DFT results

## BeCaGe2As4 in No. 82
B3LYP results
computed least direct gap: 1.18 eV
computed band gap with spin-orbit coupling: 1.08 eV
density: 4.08 g/cm³
energy above competing phases: 203 meV/atom

## Co4Ga3Ge in Im-3m
r²SCAN results
remark: the magnetic order is undecided
largest atomic moment: 0.84 μB
magnetisation: 0.00 T
size of the spin polarisation at Fermi level: 0.00 %
lead of parallel spins over the best other order: -1 meV per magnetic atom

## NaTbO2 in I41/amd, (101) surface
r²SCAN results
surface energy: 0.87 J/m2

## ilmenite-type sodium bismuthate(V), donors: 10, acceptors: 10, bias: 0.3
Kwant, on bands from r2SCAN with spin-orbit coupling results
remark: or more, for an indirect gap, without phonons
tunnelling resistance at zero bias: 5 log₁₀ of Ω cm²